First-principles data

Y2Ru2CP2 (C2/m) by r²SCAN → reflectance (450 nm) 45 %, reflectance (550 nm) 48 %, reflectance (633 nm) 51 %, reflectance (650 nm) 51 %
rhombohedral CaYTeSe (No. 160) by r²SCAN+rVV10 → reflectance (450 nm) 18 %, reflectance (550 nm) 11 %, reflectance (633 nm) 10 %, reflectance (650 nm) 12 %
La2NiBi4 (P-4m2) by r²SCAN+rVV10 → reflectance (450 nm) 41 %, reflectance (550 nm) 39 %, reflectance (633 nm) 43 %, reflectance (650 nm) 47 %
tetragonal Ga$_5$AlSn (No. 123) by r²SCAN → reflectance (450 nm) 87 %, reflectance (550 nm) 89 %, reflectance (633 nm) 90 %, reflectance (650 nm) 90 %
rhombohedral Mo$_3$C$_2$ (No. 167) by r²SCAN → reflectance (450 nm) 55 %, reflectance (550 nm) 59 %, reflectance (633 nm) 60 %, reflectance (650 nm) 60 %
ZrAuSn2 (P4/nmm) by r²SCAN → reflectance (450 nm) 57 %, reflectance (550 nm) 60 %, reflectance (633 nm) 61 %, reflectance (650 nm) 60 %
Rh5PdAl6 (Immm) by r²SCAN → reflectance (450 nm) 39 %, reflectance (550 nm) 44 %, reflectance (633 nm) 49 %, reflectance (650 nm) 50 %
rhombohedral Ni$_2$PdGe$_4$ (No. 166) by r²SCAN → reflectance (450 nm) 58 %, reflectance (550 nm) 54 %, reflectance (633 nm) 56 %, reflectance (650 nm) 57 %
CaC2-type lutetium dicarbide by r²SCAN → reflectance (450 nm) 80 %, reflectance (550 nm) 93 %, reflectance (633 nm) 95 %, reflectance (650 nm) 95 %
orthorhombic La$_2$RuCu (No. 38) by r²SCAN → reflectance (450 nm) 59 %, reflectance (550 nm) 61 %, reflectance (633 nm) 62 %, reflectance (650 nm) 62 %
tetragonal Mg$_3$Rh$_4$As (No. 139) by r²SCAN → reflectance (450 nm) 53 %, reflectance (550 nm) 55 %, reflectance (633 nm) 56 %, reflectance (650 nm) 56 %
orthorhombic BaRh$_2$Ga$_2$ (No. 70) by r²SCAN → reflectance (450 nm) 45 %, reflectance (550 nm) 53 %, reflectance (633 nm) 54 %, reflectance (650 nm) 54 %
monoclinic La$_6$Ru$_2$PdBr$_3$ (No. 12) by r²SCAN+rVV10 → reflectance (450 nm) 39 %, reflectance (550 nm) 35 %, reflectance (633 nm) 39 %, reflectance (650 nm) 38 %
tetragonal RuSn$_2$ (No. 140) by r²SCAN → reflectance (450 nm) 41 %, reflectance (550 nm) 38 %, reflectance (633 nm) 44 %, reflectance (650 nm) 47 %
SrAg2Al (Pnma) by r²SCAN → reflectance (450 nm) 65 %, reflectance (550 nm) 65 %, reflectance (633 nm) 62 %, reflectance (650 nm) 62 %
cubic ScZrNiRu (No. 216) by r²SCAN → reflectance (450 nm) 42 %, reflectance (550 nm) 46 %, reflectance (633 nm) 47 %, reflectance (650 nm) 47 %
orthorhombic TaRuSi (No. 62) by r²SCAN → reflectance (450 nm) 52 %, reflectance (550 nm) 53 %, reflectance (633 nm) 53 %, reflectance (650 nm) 53 %
cubic GdRh$_4$Cd (No. 216) by r²SCAN → reflectance (450 nm) 61 %, reflectance (550 nm) 63 %, reflectance (633 nm) 66 %, reflectance (650 nm) 66 %
tetragonal Ba$_2$Au$_4$Zn$_3$Sn (No. 115) by r²SCAN → reflectance (450 nm) 68 %, reflectance (550 nm) 67 %, reflectance (633 nm) 67 %, reflectance (650 nm) 67 %
tetragonal V$_5$RhGe$_2$ (No. 115) by r²SCAN → reflectance (450 nm) 59 %, reflectance (550 nm) 61 %, reflectance (633 nm) 63 %, reflectance (650 nm) 64 %
Sr4Ti3TaO12 (Im-3m) by r²SCAN+U → reflectance (450 nm) 13 %, reflectance (550 nm) 11 %, reflectance (633 nm) 9 %, reflectance (650 nm) 9 %
Pt2Sn5 (R-3m) by r²SCAN → reflectance (450 nm) 68 %, reflectance (550 nm) 69 %, reflectance (633 nm) 64 %, reflectance (650 nm) 63 %
tetragonal BiF$_4$ (No. 141) by r²SCAN → reflectance (450 nm) 6 %, reflectance (550 nm) 7 %, reflectance (633 nm) 3 %, reflectance (650 nm) 3 %
tetragonal NiIr$_4$CuGa$_2$ (No. 123) by r²SCAN → reflectance (450 nm) 53 %, reflectance (550 nm) 55 %, reflectance (633 nm) 54 %, reflectance (650 nm) 54 %
monoclinic Sc$_4$GePSe$_2$ (No. 10) by r²SCAN → reflectance (450 nm) 34 %, reflectance (550 nm) 38 %, reflectance (633 nm) 40 %, reflectance (650 nm) 40 %
Ba2Au4GaSi3 (P-4m2) by r²SCAN → reflectance (450 nm) 46 %, reflectance (550 nm) 53 %, reflectance (633 nm) 55 %, reflectance (650 nm) 56 %
hexagonal Hf$_4$C$_2$BiP (No. 187) by r²SCAN → reflectance (450 nm) 47 %, reflectance (550 nm) 57 %, reflectance (633 nm) 56 %, reflectance (650 nm) 57 %
Zr2CuN (Cmcm) by r²SCAN → reflectance (450 nm) 46 %, reflectance (550 nm) 52 %, reflectance (633 nm) 56 %, reflectance (650 nm) 58 %
monoclinic YPdAl$_{11}$ (No. 12) by r²SCAN → reflectance (450 nm) 76 %, reflectance (550 nm) 76 %, reflectance (633 nm) 78 %, reflectance (650 nm) 78 %
orthorhombic MgGaAl (No. 62) by r²SCAN → reflectance (450 nm) 76 %, reflectance (550 nm) 73 %, reflectance (633 nm) 66 %, reflectance (650 nm) 65 %
orthorhombic CaMg$_{14}$Si (No. 38) by r²SCAN → reflectance (450 nm) 85 %, reflectance (550 nm) 85 %, reflectance (633 nm) 85 %, reflectance (650 nm) 85 %
tetragonal TiTaCu$_2$Si$_4$ (No. 99) by r²SCAN → reflectance (450 nm) 50 %, reflectance (550 nm) 51 %, reflectance (633 nm) 58 %, reflectance (650 nm) 59 %